Computed values

CoGePd2Sb7 (space group P1) was studied in PBEsol, where its formation energy equals -0.2 eV/atom.
Within r2SCAN, HfInNiPt (space group F-43m) is found to have a formation energy of -0.7 eV/atom.
BiGeNaTe3 (space group P3m1) was studied in r2SCAN, where its formation energy equals -0.4 eV/atom.
FePdNi3 (space group P-1) was studied in LDA (remark: doubtful: it includes the strain energy of another functional's geometry), where its formation energy equals 0.0 eV/atom.
Sr5CaNi3Si9 (space group Amm2) was studied in PBEsol, where its formation energy equals -0.5 eV/atom.
Within r2SCAN, GeIr4Pb3 (space group Pmm2) is found to have a formation energy of 0.1 eV/atom.
Within PET-OMat-S (machine-learned potential), Al2Rh2Sr (space group P4/nmm) is found to have a formation energy of -0.7 eV/atom.
FeGe2ScZr (space group C2/m) was studied in PBEsol, where its formation energy equals -0.8 eV/atom.
Within PBEsol, HfO5W (space group Pm) is found to have a formation energy of -2.7 eV/atom.
Se6TaTiZr (space group R3) was studied in vdW-DF-cx (remark: doubtful: it includes the strain energy of another functional's geometry), where its formation energy equals -1.1 eV/atom.
Within HSE06, Ga2SnSrZn (space group Imm2) (remark: doubtful: it includes the strain energy of another functional's geometry) is found to have a formation energy of -0.4 eV/atom.
Within PET-OMat-S (machine-learned potential), AlIrLu (space group P-62m) is found to have a formation energy of -1.0 eV/atom.
Ag3AuZn8Zr4 (space group Imm2) was studied in PET-OMAD-S (machine-learned potential), where its formation energy equals -0.3 eV/atom.
ordered Hf1.5Ti2.5Ru (space group P1) was studied in PBEsol, where its formation energy equals -0.3 eV/atom.
K2Li2O4Pb (space group C2/m) was studied in PBEsol, where its formation energy equals -1.5 eV/atom.
Within r2SCAN, Nb2Rh5Pt5 (space group C2/m) is found to have a formation energy of -0.5 eV/atom.